Formula & Space group & System & Functional & Result \\
\hline
orthorhombic GeSiO₄ & Cmmm & strained +4.5% in shear between [001] and [100] & r²SCAN & nearest-neighbor distance averaged over all atoms 1.799 Å; shortest Si nearest-neighbour distance 1.793 Å; distance from silicon to the furthest atom in its first coordination sphere 1.795 Å \\
tetragonal Al₃Ga₂Ta & P-4m2 & with the lattice vectors of HfGa₂Al₃ & r²SCAN & nearest-neighbor distance averaged over all atoms 2.644 Å; mean distance d_avg of the 12 nearest atoms from the Ta site 2.848 Å \\
In2PBi & I-42d & on the lattice of In2AsBi & r²SCAN & nearest-neighbor distance averaged over all atoms 2.712 Å; mean distance d_avg of the 4 nearest atoms from the P site 2.633 Å \\
tetragonal TiAg₂MgSe₄ & I-4 & strained +1.5% in shear between [110] and [001] & PBEsol & nearest-neighbor distance averaged over all atoms 2.468 Å; shortest Ti nearest-neighbour distance 2.393 Å; distance from titanium to the furthest atom in its first coordination sphere 2.396 Å \\
AgLiCdO2 & P3m1 & on the lattice of NaLiCdO2 & r²SCAN & nearest-neighbor distance averaged over all atoms 2.141 Å; mean distance d_avg of the 9 nearest atoms from the Ag site 2.524 Å \\
1T-tantalum disulfide & - & +3.6% strain along the [11-20] axis, no transverse cell relaxation & r2SCAN+D3(BJ) & nearest-neighbor distance averaged over all atoms 2.466 Å; shortest S nearest-neighbour distance 2.466 Å; distance from sulfur to the furthest atom in its first coordination sphere 2.482 Å \\
rhombohedral Al₂In₃P₂As₃ & R3m & with the lattice vectors of In₃Ga₂P₂As₃ & r²SCAN & nearest-neighbor distance averaged over all atoms 2.489 Å; mean distance d_avg of the 4 nearest atoms from the Al site 2.470 Å \\
In2N & I41/amd & on the lattice of Sc2N & r²SCAN & nearest-neighbor distance averaged over all atoms 2.230 Å; mean distance d_avg of the 3 nearest atoms from the In site 2.324 Å \\
Pt2SeS & Fmmm & -2.25% uniaxial strain along [100], other dimensions held & HSE06 & nearest-neighbor distance averaged over all atoms 2.347 Å; shortest S nearest-neighbour distance 2.326 Å; distance from sulfur to the furthest atom in its first coordination sphere 2.348 Å \\
tetragonal GaMg₂ & P4/nmm & with the lattice vectors of Mg₂Si & r²SCAN & nearest-neighbor distance averaged over all atoms 2.686 Å; mean distance d_avg of the 9 nearest atoms from the Ga site 2.860 Å \\
rhombohedral KClF₆ & R-3 & +2.25% strain along the [11-20] axis, no transverse cell relaxation & r²SCAN & nearest-neighbor distance averaged over all atoms 1.931 Å; shortest F nearest-neighbour distance 1.795 Å; distance from fluorine to the furthest atom in its first coordination sphere 1.798 Å \\
ZrV2C2 & R-3m & on the lattice of TaV2C2 & r²SCAN & nearest-neighbor distance averaged over all atoms 2.056 Å; mean distance d_avg of the 6 nearest atoms from the Zr site 2.280 Å \\
wurtzite boron phosphide & - & under biaxial strain of +2.25% in the (11-20) plane, other dimensions fixed & HSE06 & nearest-neighbor distance averaged over all atoms 1.973 Å; shortest P nearest-neighbour distance 1.973 Å; distance from phosphorus to the furthest atom in its first coordination sphere 2.017 Å \\
orthorhombic AgNiY & Cmcm & with the lattice vectors of YPtAg & r²SCAN & nearest-neighbor distance averaged over all atoms 2.837 Å; mean distance d_avg of the 9 nearest atoms from the Ni site 2.900 Å \\
Ca3MgCu2 & P4/mmm & +1% biaxial strain in the (100) plane, other dimensions held & r²SCAN & nearest-neighbor distance averaged over all atoms 3.147 Å; shortest Ca nearest-neighbour distance 3.061 Å; distance from calcium to the furthest atom in its first coordination sphere 3.101 Å \\
Mg3CdTe4 & P-43m & -1.5% uniaxial strain along [111], other dimensions held & r²SCAN & nearest-neighbor distance averaged over all atoms 2.783 Å; shortest Mg nearest-neighbour distance 2.775 Å; distance from magnesium to the furthest atom in its first coordination sphere 2.784 Å \\
wurtzite magnesium telluride & - & strained +1.5% in shear between [11-20] and [0001] & r²SCAN & nearest-neighbor distance averaged over all atoms 2.795 Å; shortest Te nearest-neighbour distance 2.795 Å; distance from tellurium to the furthest atom in its first coordination sphere 2.803 Å \\
wurtzite indium nitride & P6₃mc & strained +3% in shear between [1-100] and [0001] & PBEsol & nearest-neighbor distance averaged over all atoms 2.155 Å; shortest N nearest-neighbour distance 2.154 Å; distance from nitrogen to the furthest atom in its first coordination sphere 2.166 Å \\
trigonal Ga₅InP₃Sb₃ & P3m1 & with the lattice vectors of InAl₅P₃Sb₃ & r²SCAN & nearest-neighbor distance averaged over all atoms 2.485 Å; mean distance d_avg of the 4 nearest atoms from the Ga site 2.534 Å \\
hexagonal CuTi₃N & P6₃/mmc & with the lattice vectors of Ti₃AuN & r²SCAN & nearest-neighbor distance averaged over all atoms 2.226 Å; mean distance d_avg of the 12 nearest atoms from the Cu site 2.914 Å \\
orthorhombic AlLi₂BaS₄ & I222 & with the lattice vectors of BaAg₂AlS₄ & r²SCAN & nearest-neighbor distance averaged over all atoms 2.447 Å; mean distance d_avg of the 4 nearest atoms from the Li site 2.572 Å \\
rhombohedral Ta₂WV₂ & R-3m & with the lattice vectors of V₂WMo₂ & r²SCAN & nearest-neighbor distance averaged over all atoms 2.636 Å; mean distance d_avg of the 8 nearest atoms from the Ta site 2.678 Å \\
orthorhombic VFeAg₂S₄ & Amm2 & with the lattice vectors of Ag₂FeSnS₄ & PBEsol & nearest-neighbor distance averaged over all atoms 2.344 Å; mean distance d_avg of the 4 nearest atoms from the V site 2.264 Å \\
BeSiAs2 & I-42d & on the lattice of BeSiP2 & r²SCAN & nearest-neighbor distance averaged over all atoms 2.181 Å; mean distance d_avg of the 4 nearest atoms from the As site 2.214 Å \\
cubic AlCoRuHf & F-43m & with the lattice vectors of HfRuIrAl & r²SCAN & nearest-neighbor distance averaged over all atoms 2.703 Å; mean distance d_avg of the 8 nearest atoms from the Co site 2.703 Å \\
hexagonal LaSr & P-6m2 & with the lattice vectors of CaLa & r²SCAN & nearest-neighbor distance averaged over all atoms 3.784 Å; mean distance d_avg of the 12 nearest atoms from the Sr site 3.831 Å \\
orthorhombic Sn₂TiHf₃ & Fmm2 & - & PBEsol & nearest-neighbor distance averaged over all atoms 2.806 Å; length of lattice vector a 5.548 Å; b lattice parameter 9.359 Å; unit-cell parameter c 9.668 Å; mean distance d_avg of the 10 nearest atoms from the Sn site 2.891 Å \\
monoclinic PbSnSr₄O₈ & C2/m & with the lattice vectors of Sr₄TiSnO₈ & PBEsol & nearest-neighbor distance averaged over all atoms 2.118 Å; mean distance d_avg of the 6 nearest atoms from the Pb site 2.090 Å \\
trigonal Ga₄PAsSb₂ & P3m1 & with the lattice vectors of In₄PAsSb₂ & r²SCAN & nearest-neighbor distance averaged over all atoms 2.657 Å; mean distance d_avg of the 4 nearest atoms from the Ga site 2.724 Å \\
trigonal Sr₂SeI₂ & P-3m1 & with the lattice vectors of Sr₂TeI₂ & HSE06+D3 & nearest-neighbor distance averaged over all atoms 3.259 Å; mean distance d_avg of the 6 nearest atoms from the Se site 3.240 Å \\
rhombohedral HgCd₂Mg₂Te₅ & R3m & under biaxial strain of -3.6% in the (0001) plane, other dimensions fixed & HSE06 & nearest-neighbor distance averaged over all atoms 2.750 Å; shortest Cd nearest-neighbour distance 2.767 Å; distance from cadmium to the furthest atom in its first coordination sphere 2.788 Å \\
CaAgAs & P63mc & on the lattice of CaAgSb & r²SCAN & nearest-neighbor distance averaged over all atoms 2.910 Å; mean distance d_avg of the 10 nearest atoms from the As site 3.188 Å \\